Calculated properties

Formula  Space group  System  Functional  Result
NaGeSb  R3m  -  N12  mean atomic volume 27.4 Å^3/atom
Ag<sub>2</sub>CsF<sub>3</sub>  Immm  -  MS1  enthalpy of formation -1.48 eV/atom
B<sub>2</sub>CSe  I-42d  -  DFT (r2SCAN)  bulk modulus 198 GPa
In<sub>2</sub>ScYN<sub>4</sub>  P2/m  -  DFT (PBEsol)  effective mass of electrons 0.27 m_0
PtHf<sub>2</sub>S<sub>4</sub>Se<sub>2</sub>  P3m1  -  r2SCAN+D3(BJ)  hole effective mass m<sub>h</sub>* harmonically averaged over directions 1.258 m_0
brookite TiO2  Pbca  +6.75% shear strain between [100] and [001]  rigid-ion Morse (force field)  strain energy 17.78 meV atom⁻¹; tangential stress 7.758 GPa
CrC  Fm-3m  -1.6% biaxial strain in the (110) plane  DFT (PBEsol)  mean atomic volume 8.1 Å^3/atom
Ti<sub>5</sub>S<sub>2</sub>Se<sub>6</sub>Te<sub>2</sub>  P3m1  -1% biaxial strain in the (0001) plane  rVV10  mean atomic volume 22.8 Å^3/atom